First-principles data

- Ta2IrSe6 (space group C2/m): r²SCAN+rVV10 exfoliation energy (E_exf) 21.3 meV/Å², E_exf per atom 74 meV/atom, monolayer density of states at the Fermi level 0.16 per eV per atom, single-layer work function Φ 4.40 eV, monolayer thickness between outermost atomic centers 3.38 Å
- TaTe4I (space group P-1): r²SCAN+rVV10 exfoliation energy (E_exf) 18.2 meV/Å², E_exf per atom 87 meV/atom, depth of the monolayer valence band maximum below the vacuum level 5.34 eV
- FeOs2O8 (space group P-3): r²SCAN+rVV10 exfoliation energy (E_exf) 22.5 meV/Å², E_exf per atom 47 meV/atom, monolayer density of states at the Fermi level 0.36 per eV per atom, single-layer work function Φ 6.14 eV
- Pd2TeSe3 (space group C2/m): r²SCAN+rVV10 exfoliation energy (E_exf) 32.9 meV/Å², E_exf per atom 139 meV/atom, depth of the monolayer valence band maximum below the vacuum level 5.24 eV
- Ti2TaSe6 (space group P-31m): r²SCAN+rVV10 exfoliation energy (E_exf) 22.6 meV/Å², E_exf per atom 81 meV/atom, monolayer density of states at the Fermi level 0.42 per eV per atom, single-layer work function Φ 5.17 eV, monolayer thickness between outermost atomic centers 3.12 Å
- ZrGeTeSe3 (space group Cmc21): r²SCAN+rVV10 exfoliation energy (E_exf) 25.7 meV/Å², E_exf per atom 85 meV/atom, depth of the monolayer valence band maximum below the vacuum level 5.01 eV
- vanadium ditelluride (space group C2/m): r²SCAN+rVV10 exfoliation energy (E_exf) 21.8 meV/Å², E_exf per atom 87 meV/atom, monolayer density of states at the Fermi level 0.35 per eV per atom, single-layer work function Φ 5.01 eV, net magnetic moment of the monolayer 1.3 μB per formula unit
- GdSbI6 (space group C2): r²SCAN+rVV10 exfoliation energy (E_exf) 11.4 meV/Å², E_exf per atom 70 meV/atom, E_exf (lower-energy stacking) 11.7 meV/Å²
- SnF2 (space group C2/m): r²SCAN+rVV10 exfoliation energy (E_exf) 14.5 meV/Å², E_exf per atom 57 meV/atom, depth of the monolayer valence band maximum below the vacuum level 6.43 eV
- Sr2FeIr (space group R3m): r²SCAN+rVV10 exfoliation energy (E_exf) 43.0 meV/Å², E_exf per atom 164 meV/atom, monolayer density of states at the Fermi level 0.72 per eV per atom, single-layer work function Φ 2.96 eV, monolayer thickness between outermost atomic centers 4.05 Å
- MnCr3Se8 (space group R-3m): r²SCAN+rVV10 exfoliation energy (E_exf) 23.3 meV/Å², E_exf per atom 82 meV/atom, E_exf (lower-energy stacking) 27.6 meV/Å², monolayer density of states at the Fermi level 0.49 per eV per atom, single-layer work function Φ 5.97 eV
- YFe (space group P63/mmc): r²SCAN+rVV10 exfoliation energy (E_exf) 92.6 meV/Å², E_exf per atom 297 meV/atom, monolayer density of states at the Fermi level 0.78 per eV per atom, single-layer work function Φ 3.24 eV, net magnetic moment of the monolayer 1.84 μB per formula unit